Simulation summary

Calculations on LaFeSiN (P4/nmm, No. 129) with r²SCAN yield a lightness (L*) of 68, a CIELAB a* of 1, a color parameter b* of 1 and a chroma (C*ab) of 2.

With r²SCAN, we obtain for ScZr5 (Cmmm, No. 65) a lightness (L*) of 79, a CIELAB a* of 3, a color parameter b* of 3 and a chroma (C*ab) of 4.